Calculated properties

PBEsol on rescaled r2SCAN geometries predicts that a freestanding [100]-oriented nanowire, 0.59 nm in diameter, of AuAl2 (purple plague) [Fm-3m] (modeled as a periodic Al6Au3 cell of 9 atoms) (remark: this method missed its lab check on elements' work functions; partly reconstructed from the ideal cut; run without spin, though it may be magnetic) has an electron work function of 4.02 eV. rev-vdW-DF2 gives the band of the antisymmetric C-H stretch of CH3 bonded to C (4 modes per cell) at the reacting site before the step ZnEt* → Zn* + Et* (earlier: ZnEt2 dissociates at its bond to Et) on Ru(0001) (clean) (1.0 nm² supercell) (remark: such values missed their lab check in r2SCAN+rVV10) an intensity-weighted centroid of the harmonic frequencies of 2962 cm-1. ωB97M-V/SMD//B3LYP-D4 predicts that the Ge-N bond-breaking reaction in wet etching of an oxidized germanium nitride surface (modeled as the cluster GeF3-NHGe(OH)3) by aqueous HF2⁻ (associative pathway, 3 additional explicit waters, etchant concentration 1 mol/L) (remark: this method missed its lab check) has a gas-phase electronic term ΔE‡_gas of the Gibbs energy of activation at 25 °C of -7.6 kJ/mol, a solvation contribution to the Gibbs free energy of activation (implicit solvent, 25 °C) of 65.4 kJ/mol, a zero-point correction to the Gibbs free energy barrier at 25 °C of -6.2 kJ/mol, a thermal enthalpy term in the activation free energy at 25 °C of 2.0 kJ/mol and a −TΔS contribution to ΔG‡ at 25 °C of -5.5 kJ/mol. r2SCAN+rVV10 predicts that an unsupported (101) nanosheet comprising 6 cationic layers of t-Hf0.5Zr0.5O2 (P42/nmc) (indexing cell 3.6 × 3.6 × 5.2 Å, Hf–Zr alternating-plane order, bare faces, 2 In-for-Hf and 1 O vacancy per 45 Å² cell, dopants in the second cation layer from the surface) (remark: not checked against measurements; the doped film is only metastable) has a mean effective coordination number (ECoN) of In of 6.35, a mean In bond distance of 2.216 Å, a ⟨q_Bader⟩ of In of 2.01 e, a minimum In–In separation of 3.61 Å, a distance from the O vacancy to the nearest In atom of 4.08 Å and a mean Δ(bond vector) far from dopants of 0.01 Å. DFT-HSE06 gives Li at the Ga position complexed with S at the N position (Li_Ga–S_N) in GaN (gallium nitride) (total spin moment of 2 μB in the +1 charge state and 1 μB in the 0 charge state) a charge-state transition level (1+/0) referenced to the VBM of 0.35 eV and a charge-state transition level (1+/0) under the CBM of 2.86 eV. RPBE + transition-state theory with a kT/h prefactor gives a Ge dangling bond (backed by two Si and one Ge) near the interface of SiO2 on relaxed Si0.5Ge0.5(001) (0.9 Å into the Si0.5Ge0.5 from interface 1, total charge 0, reaction: Ge-H → H in one of that atom's back bonds) (remark: one path at one site in one model; the products have a lower arrangement; the same calculation in HSE06 missed its lab check) a log10 of the ZPE-corrected reverse rate constant in s⁻¹ at 125 °C of 10.4 and a log10 of the ZPE-corrected reverse rate constant in s⁻¹ at 400 °C of 11.6. DFT-HSE06 gives Ge on Al's site next to a vacancy of Al in alpha-Al2O3 [R-3c] (in its lowest form at each charge) (remark: the spin is unsure; the supercell may bias an open shell's anisotropy; not checked against measurements) a formation energy relative to the unstrained crystal at -1.5% hydrostatic volume strain, defect charge 0 of 99 meV, a formation energy relative to the unstrained crystal at +1.5% hydrostatic volume strain, defect charge 0 of -110 meV, a strain-induced shift in formation energy under -2% in-plane biaxial strain on (001), charge state q = 0 of 40 meV, a strain-induced shift in formation energy under +2% in-plane biaxial strain on (001), charge state q = 0 of -187 meV, a strain-induced shift in formation energy for the lowest-energy defect orientation, uniaxial stress along [100], -1% strain, q = 0 of 1 meV and a strain-induced shift in formation energy for the lowest-energy defect orientation, uniaxial stress along [100], +1% strain, q = 0 of -43 meV. r2SCAN on HSE06 geometries gives Fe at the Ga position complexed with Ge at the Ga position (Fe_Ga–Ge_Ga) in beta-gallium(III) oxide [C2/m] (charge +1, spin 5/2, on the Ga site with 4 O at a mean 1.84 Å and the Ga site with 6 O at a mean 2.00 Å, about C1 symmetry, nucleus: O with 3 Ga at 1.85 to 2.09 Å and 1 Fe at 2.10 Å, 2.1 Å from the atom with the most spin) a CQ(¹⁷O) of -2.67 MHz and a Voronoi spin population of the atom of 0.082 electrons. DFT (LDA) gives wurtzite Al0.67Sc0.33N co-doped with Ca (2.08% of cation sites) and Si (2.08% of cation sites) (unstressed, one Al30Sc16SiCaN48 SQS, uniform polarity inversion across the flat-layer hexagonal state) (remark: the same calculation in r2SCAN+rVV10 missed its lab check; real films switch at far lower fields) an intrinsic Ec from the steepest slope of the path (forward) of 9.0 MV/cm and a theoretical intrinsic coercivity from the steepest slope of the polarization-reversal path, backward of 8.7 MV/cm. HSE06 on r2SCAN geometries predicts that an O atom (bonded to 3 In and 1 Zn at 1.99 to 2.37 Å) in amorphous In-Ga-Zn-O (In:Ga:Zn = 3:1:1) (no defects, quench #5) (remark: such values missed their lab check; a learned potential made the glass) has a ¹⁷O quadrupole coupling constant (C_Q) of -2.83 MHz. DD-r2SCAN gives Na on C's site in C [Fd-3m] (net spin 2 μB at charge -1 and 1 μB at charge -2) (remark: the spin is unsure; such values missed their lab check) a lattice relaxation energy in charge state -1, starting from the relaxed structure of charge state -2 of 0.14 eV, a Huang-Rhys parameter for charge state -1, from the relaxed geometry of charge state -2 of 3.6, an effective vibrational energy ħΩ of the charge -1 state along the -1/-2 configuration coordinate of 38 meV, a lattice relaxation energy in charge state -2, starting from the relaxed structure of charge state -1 of 0.14 eV, a Huang-Rhys parameter for charge state -2, from the relaxed geometry of charge state -1 of 3.8 and an effective vibrational energy ħΩ of the charge -2 state along the -1/-2 configuration coordinate of 37 meV. DFT-r2SCAN predicts that the metal atom (of those within 4 Å) whose 1s level changes most at interstitial H (charge +1) in In-Ga-O in the amorphous phase (In:Ga at. ratio 2:1) (remark: such values missed their lab check; a learned potential made the glass; some sites include a lasting rearrangement of the glass) has an arithmetic mean of the unsigned ⁷¹Ga quadrupole couplings C_Q (eQV_zz/h) at 14 such gallium sites of 21.1 MHz, a minimum absolute ⁷¹Ga quadrupolar coupling constant C_Q among 14 sites where that atom is Ga of 14.5 MHz, a maximum absolute ⁷¹Ga quadrupolar coupling constant C_Q among 14 sites where that atom is Ga of 27.1 MHz, a 1σ spread of the ⁷¹Ga NQCC (C_Q, absolute value) across 14 Ga-occupied sites of 3.9 MHz, a ⁷¹Ga mean absolute C_Q over 7 sites bonded to 4 O of 18.9 MHz and a ⁷¹Ga mean absolute C_Q over 4 sites bonded to 5 O of 22.5 MHz. HSE06-D3(BJ) predicts that the band of the O-H stretch of hydrogen-bonded OH bonded to Si (one mode per cell) at the reacting site after the step O-HfBr3* + H2S → O-HfBr2(SH)* + HBr (earlier: HfBr4 binds at O-H and loses Br as HBr) on α-cristobalite SiO2(101) with 4.9 single silanols per nm² (1.6 nm² cell) (remark: the product may have lower forms) has a mean length of the bonds involved in the stretch of 0.975 Å. RPBE//rev-vdW-DF2 predicts that the reaction Al(Me-amd)(C2H5)2* → Al(Me-amd)(C2H5)* + C2H5* on Al/Cu-terminated θ-CuAl2(101) (Me-amd: N,N'-dimethylacetamidinate) (remark: the reactant is unbound in this method, so this means little) has a reaction barrier measured from the adsorbed reactant of 0.29 eV. harmonic transition-state theory on rev-vdW-DF2 predicts that the reaction (CH3)2NNH2* → N(CH3)2* + NH2* on Ir(111) precovered with 2.9 CH2CHCH2 per nm² (1.03 nm² cell) (remark: this method missed its lab check on clean surfaces' barriers; the layer rearranges into a higher form than its reference, and a lower one may exist; any barrier to entering the layer is left out; may be too fast, as any rise to the separated fragments isn't counted) has a log₁₀ of the reaction probability per gas-surface collision at 300 °C, without blocking by the layer of 0.0. PBEsol ΔSCF on r2SCAN+rVV10 geometries gives an O atom (bonded to 2 H, and to 2 Hf of the surface; donating an H bond to O) of intact adsorbed H2O on bare monoclinic HfO2(001) (coverage 0.95 per nm²) (remark: not checked against measurements; the surface is metastable, as it has a lower form; at best metastable, as a reacted form is lower) an oxygen 1s core-electron binding energy shift (ΔCEBE) from O bonded to 2 H in gaseous H2O of -0.08 eV.